Simulation summary

compound, symmetry, system, method, result
Y4Ir2Ga, R-3m, 193Ir nuclear gamma resonance (NGR) spectrum, r2SCAN meta-GGA, quadrupole splitting (Ir) -0.12 mm/s; field gradient Vzz (Ir) -0.75 ×10²¹ V/m²; field gradient's asymmetry (Ir) 0.00
NiIrGe2, Pmc21, 193Ir nuclear gamma resonance (NGR) spectrum, r2SCAN meta-GGA, quadrupole splitting (Ir) 2.31 mm/s; field gradient Vzz (Ir) 13.5 ×10²¹ V/m²; field gradient's asymmetry (Ir) 0.82
LiEu2IrO6, P21/c, 193Ir nuclear gamma resonance (NGR) spectrum, r2SCAN meta-GGA, quadrupole splitting (Ir) 0.57 mm/s; field gradient Vzz (Ir) 3.52 ×10²¹ V/m²; field gradient's asymmetry (Ir) 0.59
NiIr2, P-3m1, 193Ir nuclear gamma resonance (NGR) spectrum, r2SCAN meta-GGA, quadrupole splitting (Ir) 0.35 mm/s; field gradient Vzz (Ir) 2.26 ×10²¹ V/m²; field gradient's asymmetry (Ir) 0.00
Pd8Au2Se, Imm2, 197Au nuclear gamma resonance (NGR) spectrum, r2SCAN meta-GGA, quadrupole splitting (Au) 0.08 mm/s; field gradient Vzz (Au) 0.78 ×10²¹ V/m²; field gradient's asymmetry (Au) 0.33
Co2Ni2Ir, C2/m, 193Ir nuclear gamma resonance (NGR) spectrum, r2SCAN meta-GGA, quadrupole splitting (Ir) -0.48 mm/s; field gradient Vzz (Ir) -2.94 ×10²¹ V/m²; field gradient's asymmetry (Ir) 0.57
Lu3Ir2Hg, P4/mmm, 193Ir nuclear gamma resonance (NGR) spectrum, r2SCAN meta-GGA, quadrupole splitting (Ir) -0.32 mm/s; field gradient Vzz (Ir) -2.10 ×10²¹ V/m²; field gradient's asymmetry (Ir) 0.00
Ti2Fe2IrPdAl2, P-4m2, 193Ir Mössbauer spectrum, r2SCAN meta-GGA, quadrupole splitting (Ir) -0.37 mm/s; field gradient Vzz (Ir) -2.34 ×10²¹ V/m²; field gradient's asymmetry (Ir) 0.37
La6IrIn3, Pnnm, 193Ir Mössbauer spectrum, r2SCAN meta-GGA, quadrupole splitting (Ir) -6.29 mm/s; field gradient Vzz (Ir) -39.8 ×10²¹ V/m²; field gradient's asymmetry (Ir) 0.39
Pd15AuIn4, P4/mmm, 197Au nuclear gamma resonance (NGR) spectrum, r2SCAN meta-GGA, quadrupole splitting (Au) 0.12 mm/s; field gradient Vzz (Au) 1.11 ×10²¹ V/m²; field gradient's asymmetry (Au) 0.00
Rb2Au2Se3, C2/c, 197Au nuclear gamma resonance (NGR) spectrum, r2SCAN+rVV10, quadrupole splitting (Au) -5.36 mm/s; field gradient Vzz (Au) -50.5 ×10²¹ V/m²; field gradient's asymmetry (Au) 0.07
Y2CuAuO4, P-6m2, 197Au Mössbauer spectrum, r2SCAN meta-GGA, quadrupole splitting (Au) -3.89 mm/s; field gradient Vzz (Au) -36.7 ×10²¹ V/m²; field gradient's asymmetry (Au) 0.00
Fe8Ir, I4/mmm, 193Ir nuclear gamma resonance (NGR) spectrum, r2SCAN meta-GGA, quadrupole splitting (Ir) 0.49 mm/s; field gradient Vzz (Ir) 3.20 ×10²¹ V/m²; field gradient's asymmetry (Ir) 0.00
PdIrVO6, P-31c, 193Ir nuclear gamma resonance (NGR) spectrum, r2SCAN meta-GGA, quadrupole splitting (Ir) -0.84 mm/s; field gradient Vzz (Ir) -5.44 ×10²¹ V/m²; field gradient's asymmetry (Ir) 0.00
Sr4IrAu, P4/mmm, 193Ir nuclear gamma resonance (NGR) spectrum, r2SCAN meta-GGA, quadrupole splitting (Ir) -0.15 mm/s; field gradient Vzz (Ir) -0.98 ×10²¹ V/m²; field gradient's asymmetry (Ir) 0.00
Sr2PtAu, Amm2, 197Au Mössbauer spectrum, r2SCAN meta-GGA, quadrupole splitting (Au) 1.98 mm/s; field gradient Vzz (Au) 17.6 ×10²¹ V/m²; field gradient's asymmetry (Au) 0.59
Sr2AgAuAs2, P-6m2, 197Au nuclear gamma resonance (NGR) spectrum, r2SCAN+rVV10, quadrupole splitting (Au) 4.67 mm/s; field gradient Vzz (Au) 44.1 ×10²¹ V/m²; field gradient's asymmetry (Au) 0.00
AuGaTe, P21/c, 197Au Mössbauer spectrum, r2SCAN+rVV10, quadrupole splitting (Au) 3.64 mm/s; field gradient Vzz (Au) 33.4 ×10²¹ V/m²; field gradient's asymmetry (Au) 0.42
BaSrAuGeSi2, Fmmm, 197Au nuclear gamma resonance (NGR) spectrum, r2SCAN meta-GGA, quadrupole splitting (Au) 4.19 mm/s; field gradient Vzz (Au) 39.1 ×10²¹ V/m²; field gradient's asymmetry (Au) 0.24
GeIrO4, Cmmm, 193Ir nuclear gamma resonance (NGR) spectrum, r2SCAN meta-GGA, quadrupole splitting (Ir) -3.13 mm/s; field gradient Vzz (Ir) -20.0 ×10²¹ V/m²; field gradient's asymmetry (Ir) 0.32
MgPd6Au2, C2/m, 197Au nuclear gamma resonance (NGR) spectrum, r2SCAN meta-GGA, quadrupole splitting (Au) -0.64 mm/s; field gradient Vzz (Au) -6.07 ×10²¹ V/m²; field gradient's asymmetry (Au) 0.04
MnRh6Ir, P4/mmm, 193Ir Mössbauer spectrum, r2SCAN meta-GGA, quadrupole splitting (Ir) 0.83 mm/s; field gradient Vzz (Ir) 5.34 ×10²¹ V/m²; field gradient's asymmetry (Ir) 0.28
LaY2Mg3Ir2Pd, Amm2, 193Ir Mössbauer spectrum, r2SCAN meta-GGA, quadrupole splitting (Ir) 3.08 mm/s; field gradient Vzz (Ir) 17.9 ×10²¹ V/m²; field gradient's asymmetry (Ir) 0.85
Mn3Ir, P4/mmm, 193Ir nuclear gamma resonance (NGR) spectrum, r2SCAN meta-GGA, quadrupole splitting (Ir) -0.52 mm/s; field gradient Vzz (Ir) -3.37 ×10²¹ V/m²; field gradient's asymmetry (Ir) 0.00